Simulation summary

## NbIrCo2 (P4/mmm), -1.6% biaxial strain in the (110) plane
r2SCAN results
a: 3.718 Å
c lattice constant: 3.637 Å
ρ_calc: 13.31 g/cc
mean NN distance: 2.594 Å
minimum first-shell distance around Ir: 2.594 Å
largest Ir–ligand distance in the first coordination shell: 2.664 Å

## intermetallic MoIr5 (Cmmm, No. 65)
r2SCAN results
a: 3.859 Å
unit-cell edge length b: 11.54 Å
c lattice constant: 3.874 Å
ρ_calc: 20.36 g/cc
mean NN distance: 2.690 Å
minimum first-shell distance around Ir: 2.674 Å

## ordered HgS0.2Te0.8 (R3m, No. 160)
r2SCAN results
a: 4.562 Å
c lattice constant: 55.81 Å
ρ_calc: 7.652 g/cc
mean NN distance: 2.760 Å

## AsSeCl (C2/m)
rVV10 results
a: 12.50 Å
unit-cell edge length b: 3.786 Å
c lattice constant: 6.575 Å
ρ_calc: 4.136 g/cc
mean NN distance: 2.660 Å
average distance from Se to its 3 nearest neighbors: 2.609 Å

## yttrium silver sulfide (YAgS2) (C2/m, No. 12)
HSE06 results
a: 14.98 Å
unit-cell edge length b: 4.029 Å
c lattice constant: 6.978 Å
ρ_calc: 4.598 g/cc
mean NN distance: 2.576 Å
cell angle beta (conventional cell): 116.5 deg

## AlB4N5 (Imm2, No. 44), -1% isotropic strain within the (001) plane
r2SCAN results
a: 2.631 Å
unit-cell edge length b: 13.27 Å
c lattice constant: 3.794 Å
ρ_calc: 3.518 g/cc
mean NN distance: 1.586 Å
minimum first-shell distance around B: 1.542 Å

## Ag2HgS2Se2Sn (C2, No. 5)
r2SCAN results
a: 13.48 Å
unit-cell edge length b: 5.868 Å
c lattice constant: 5.900 Å
ρ_calc: 5.972 g/cc
mean NN distance: 2.508 Å
cell angle beta (conventional cell): 115.6 deg

## NiPtAl2 (P4/mmm), -0.8% uniaxial strain along [001]
r2SCAN results
a: 4.071 Å
c lattice constant: 3.181 Å
ρ_calc: 9.693 g/cc
mean NN distance: 2.583 Å
minimum first-shell distance around Pt: 2.583 Å
largest Pt–ligand distance in the first coordination shell: 3.181 Å